DFT results

- Ge1 Mo1 Ru1 (P-6m2), (11-20) surface plane, 4.2 Å film: rev-vdW-DF2 density of states within about 0.2 eV of the Fermi level 0.876 states/eV per atom
- Fe2CoPdNi2, (100) film, about 11 Å thick (on the ordered crystal's own axes): HSE12s work function 3.78 eV
- Ni14 Ta1 Zn1 (P4/mmm), neutral antisite Zn on the Ni sublattice (Zn_Ni) (site 5 of 5), 32-atom cell: r2SCAN mean outward shift of the defect site's first shell of neighbours 0.023 Å, largest shift of a host atom 0.078 Å
- Ir3 Rh3 Ti2 (P-6m2), vanadium atom occupying a Ti lattice site (site 2 of 2), 1 in 6: PET-OMat-S (machine-learned potential) substitution energy 0.80 eV